Computed values

[r²SCAN+D3(BJ)] monoclinic Li2CdSiSeSTe2 [Cm, No. 8]: ω_max(Γ) of the simulation cell = 474.2 cm⁻¹, E_mix (ref. Li2CdSiSe2Te2 and Li2CdSiS2Te2, both Fmm2) = -1.337 meV atom⁻¹
[PET-OMAD-S (machine-learned potential)] L12 Ni3Sn [Pm-3m, No. 221], under uniaxial strain of +0.8% in the [001] direction: strain energy Es = 0.413 meV atom⁻¹, uniaxial tensile stress (negative in compression) = 1.355 GPa
[hybrid DFT (HSE06)] KInSiGeO6 [C2]: ΔEf = -2.1 eV atom⁻¹
[N12] Ti3Fe2In [P4/mmm]: mean atomic volume = 15 A^3/atom